vdW-DF-cx gives SrLaCo2N2 (P-4m2) (remark: doubtful: it includes the strain energy of another functional's geometry) a ΔH_f of -0.9 eV per atom. GGA-PBEsol predicts that Zr4As3PTe2Se2 (No. 1) has a ΔH_f of -1.0 eV per atom. LDA gives BaBi2O6 (P-31m) a ΔH_f of -1.7 eV per atom. rev-vdW-DF2 gives SnCdSe2 (No. 186) a ΔH_f of -0.3 eV per atom. optB88-vdW gives HfNb3Si2C6 (No. 156) a ΔH_f of 0.0 eV per atom. PET-OMat-S+D3(BJ) (machine-learned potential) predicts that YTeI (P4/nmm) has a ΔH_f of -1.3 eV per atom. SOGGA11 predicts that TaCoGe (No. 186) has a ΔH_f of -0.5 eV per atom. mBEEF gives Ga2Al4P3As3 (No. 156) a ΔH_f of -0.6 eV per atom. HSE gives SrSnF6 (No. 148) a ΔH_f of -3.2 eV per atom. GGA-PBEsol gives NaLi4NBr2 (R-3m) a ΔH_f of -1.0 eV per atom. r2SCAN+D3(BJ)-ATM gives ScAg2GaS4 (No. 82) a ΔH_f of -1.0 eV per atom. HSE predicts that MoWSe6 (No. 85) has a ΔH_f of -0.2 eV per atom. GGA-PBEsol gives Co3InAl2 (No. 123) a ΔH_f of -0.4 eV per atom. GGA-PBEsol gives BaMg2AgSi (No. 107) a ΔH_f of -0.3 eV per atom. HSE gives In4Al2As3Sb3 (P3m1) (remark: doubtful: it includes the strain energy of another functional's geometry) a ΔH_f of -0.3 eV per atom. SCAN+rVV10 gives Ag3AuS2 (No. 166) a ΔH_f of -0.1 eV per atom. r2SCAN+rVV10 gives Li2MgZrSe4 (No. 10) (remark: doubtful: it includes the strain energy of another functional's geometry) a ΔH_f of -1.5 eV per atom. MS-B86bl gives TiIrCuAl (No. 216) a ΔH_f of -0.7 eV per atom. rVV10 gives TlInCl4Br2 (No. 1) a ΔH_f of -1.0 eV per atom. MACE-MPA-0 (machine-learned potential) predicts that AgZn3InTe5 (No. 1) has a ΔH_f of -0.4 eV per atom. HSE predicts that TiNb2 (No. 65) has a ΔH_f of 0.1 eV per atom. rev-vdW-DF2 predicts that Zn2Cd2SeTe3 (No. 5) (remark: doubtful: it includes the strain energy of another functional's geometry) has a ΔH_f of -0.4 eV per atom. r²SCAN gives La6N2O2SeS3 (Cm) a ΔH_f of -2.6 eV per atom. r2SCAN+D3(BJ) predicts that Be2Al2Si2P5N (No. 1) (remark: doubtful: it includes the strain energy of another functional's geometry) has a ΔH_f of -0.5 eV per atom. SevenNet-0 (machine-learned potential) gives Ti3NbGa2N2 (No. 156) a ΔH_f of -1.2 eV per atom. r2SCAN+SOC gives Ag2AlSn (No. 123) a ΔH_f of 0.1 eV per atom. SevenNet-l3i5 (machine-learned potential) gives CrIr3 (Pm-3m) a ΔH_f of -0.3 eV per atom. r²SCAN predicts that Al4N3P (Pm) has a ΔH_f of -1.2 eV per atom. PET-OMat-S (machine-learned potential) predicts that Zr4PdZn (No. 123) has a ΔH_f of -0.3 eV per atom. MS1 gives Pt5Sn (No. 12) a ΔH_f of -0.2 eV per atom. rSCAN gives KSbS (No. 11) (remark: doubtful: it includes the strain energy of another functional's geometry) a ΔH_f of -0.8 eV per atom. r2SCAN+rVV10 predicts that Ba2MgInAu4Zn4 (C2/m) has a ΔH_f of -0.5 eV per atom.